Calculated properties

compound & symmetry & theory & average electron effective mass [mₑ] \\
\hline
Al$_{2}$AsSb & Pmn2$_{1}$, orthorhombic & DFT (PBEsol) & 0.35 \\
Li$_{3}$NO$_{4}$ & Pnma, orthorhombic & DFT-LDA & 1.84 \\